Computed values

crystal & system & functional & remark & result \\
\hline
V_O near the orthorhombic HfO$_{2}$(100)/amorphous SiO$_{2}$ interface & 5.8 Å into the orthorhombic HfO2 from interface 1, total charge 0, reaction: among the atoms of the O vacancy + H2, a step that breaks Hf-H and forms Hf-H and Hf-H & RPBE & one path at one site in one model; the start was held apart, and is no minimum; not checked against measurements & energy of the initial state relative to the neutral site alone and H2 in the gas -0.01 eV \\
bare (110) face of GaAs & surface Ga atom (bonded to 3 As, and to N of the adsorbate; 0.2 Å below the adsorbate-free surface's top heavy atom) beside intact adsorbed Ta(NMe2)5, surface coverage 0.74 nm⁻² & HSE06 ΔSCF on r2SCAN+rVV10 geometries & its lab check passed, but had no case like this; its calibration, in a metal, may not carry over & core-level Ga 2p3/2 binding energy (from the vacuum level of the adsorbate-free surface, calibrated to one measured line) 1121.68 eV \\
amorphous InGa$_{3}$Zn$_{2}$O$_{8}$ with an amorphous Al$_{2}$O$_{3}$ overlayer & added Al atom (bonded to 4 O at 1.77 to 1.85 Å; 2.1 Å into the amorphous InGa3Zn2O8 from the interface) at Al on Ga's site (charge 0; 2.1 Å into the amorphous InGa3Zn2O8 from the interface) in a stack & HSE06 hybrid DFT & one small model of the interface & intrinsic-atomic-orbital (IAO) charge of Al (ground state) 1.29 e \\
HfO$_{2}$(001) (monoclinic, hydroxylated, bridging OH at 7.6 nm⁻²) & surface Hf atom (bonded to 6 O, and to C of the adsorbate; 1.2 Å below the adsorbate-free surface's top heavy atom) beside intact adsorbed HfCp(NMe2)3, surface coverage 0.95 nm⁻² & r2SCAN ΔSCF on r2SCAN+rVV10 geometries & its lab check passed, but had no case like this; partly dissociated, with a bond stretched by over 18%; at best metastable, as a reacted form is lower; less sure for a transition metal in a compound & core-level Hf 4f7/2 binding-energy shift (relative to the substrate's own line) -0.31 eV; initial-state part of the Hf 4f7/2 shift (relative to the substrate's own line) -0.30 eV; final-state (screening) part of the Hf 4f7/2 shift (relative to the substrate's own line) -0.01 eV \\
surface reaction N$_{2}$H$_{4}$(ads) → 2 NH$_{2}$(ads) on Mo(110) with CO preadsorbed at a coverage of 12.5 nm⁻² & A = 1.12 nm² & r2SCAN+rVV10//rev-vdW-DF2 & the same calculation in rev-vdW-DF2 missed its lab check on clean surfaces' barriers & activation barrier from the adsorbed reactant 1.57 eV; reverse activation barrier from the separately adsorbed products 3.37 eV; energy of the transition state less that on the clean surface, both relative to the gas 0.92 eV \\
LaF$_{3}$(0001) surface & ligand transfer F* + Zn(C2H5)2 → C2H5* + ZnF(C2H5), which hands C2H5 to a top La atom (originally bonded to 9 F), cell area 1.33 nm² & r2SCAN+rVV10 & - & C-La distance at the transition state (a bond that the reaction forms) 2.60 Å; Zn-F distance at the transition state (a bond that the reaction forms) 1.88 Å; Zn-C distance at the transition state (a bond that the reaction breaks) 2.96 Å; lower bound on the transition state's imaginary frequency 57 cm-1 \\
thermal ALD of NiSi on Ni/Si-terminated NiSi(010) (axes b < a < c) from Ni(CH2CHCH2)Cp, then SiHCl3, then H2 & doses: 10 Pa for 2 s then 100 Pa for 10 s then 100 Pa for 10 s, with 5 s purges & a mean-field microkinetic model on optB88-vdW//rev-vdW-DF2 (worse than guessing on published processes) & this model missed its lab check; growth from the precursor alone may be false; the precursor already loosens a ligand as it lands; the model has no sink for the precursor's carbon, so any that stays limits growth; some by-products' volatility is assumed; saturation is unsure, as dense layers rebuild the surface; self-limited growth, off the film's composition, with solid C favoured & net Ni growth per cycle (100 °C) 0.27 atoms/nm²; net Si growth per cycle (100 °C) 0.00 atoms/nm²; net Ni growth per cycle (200 °C) 0.23 atoms/nm²; net Si growth per cycle (200 °C) 0.11 atoms/nm²; net Ni growth per cycle (300 °C) 1.9 atoms/nm²; net Si growth per cycle (300 °C) 0.54 atoms/nm² \\
the gas-phase ion-pair formation e⁻ + NbCl4(NHMe) → NbCl4⁻ + NHMe⁺ (rearranged) + e⁻ & - & CCSD(T)//ωB97X-D3(BJ) & not checked against measurements; some of this molecule's thresholds have a large triples correction & thermochemical threshold energy at 0 K 6.16 eV \\